DFT results

When Na₂PtS₂ (Immm) is calculated with SCAN (remark: doubtful: it includes the strain energy of another functional's geometry), the ΔE_f is -1.06 eV/atom.
When HfTiMo₂O₁₀ (P1̄) is calculated with BEEF-vdW, the calculated minimum direct energy gap is 2.400 eV.
When YSc₂Hf₃N₆ (C2/m) (+1% equibiaxial strain in (010)) is calculated with GGA-PBEsol, the DOS near E_F (about ±0.4 eV) is 0.238 states/eV per atom, the elastic strain energy is 3.624 meV/atom and the average in-plane stress (tensile positive) is 5.029 GPa.
When CdHfN₂ (P3m1) is calculated with GGA-PBEsol, the calculated energy band gap is 1.14 eV.
We ran HSE on SnSi₆C₃Ge₄ (R3m) (remark: doubtful: it includes the strain energy of another functional's geometry) and found that its ΔE_f is 0.37 eV/atom.
We ran r2SCAN-L on SnGeSi₆ (I4̄) ((100) biaxial strain, ε_∥ = +2.4%, ε_⊥ = 0) and found that its electron band mass is 0.29 m₀.
When Cu₄PbGeS₄Se₂ (Cm) is calculated with PET-MAD-S 1.6 (machine-learned potential), the V/N is 20.7 Å^3/atom.
We ran HSE on CeIrGa₃ (I4mm) (remark: doubtful: the cells may be in different spin or electronic states, so their differences needn't come from the stated change) and found that its DOS near E_F (about ±0.2 eV) is 0.604 states/eV per atom.
When Sn₃As₄ (P4̄3m) (external pressure of 2 GPa) is calculated with r²SCAN, the calculated energy band gap is 0.85 eV.
We ran GGA-PBEsol on Pb₂Mg₅S₄Se₃ (R3m) and found that its directional harmonic mean hole mass ⟨1/m_h*⟩⁻¹ is 1.705 m₀.
When MAX-phase Zr₂InN is calculated with WC, the DOS near E_F (about ±0.2 eV) is 0.418 states/eV per atom.
When Mg₂NiO₄ (Imma) is calculated with r²SCAN (remark: doubtful), the calculated energy band gap is 0.48 eV.
We ran HSEsol on Ga₂Al₄N₃P₃ (Cm) and found that its calculated minimum direct energy gap is 1.174 eV.
We ran GGA-PBEsol on BaLaNiPO₆ (Cm) (remark: doubtful) and found that its directional harmonic mean hole mass ⟨1/m_h*⟩⁻¹ is 3.194 m₀.
We ran HSE on MgZn₃S₄ (P4̄3m) and found that its ΔE_f is -1.12 eV/atom.
When gamma-MoC is calculated with vdW-DF-cx, the DOS near E_F (about ±0.2 eV) is 0.213 states/eV per atom, the Fermi-surface average of v_F is 5.636 10⁵ m/s, the VRH shear modulus G is 250.7 GPa, the VRH-averaged elastic modulus E is 612.2 GPa, the C11 is 639.5 GPa and the C12 is 228.1 GPa.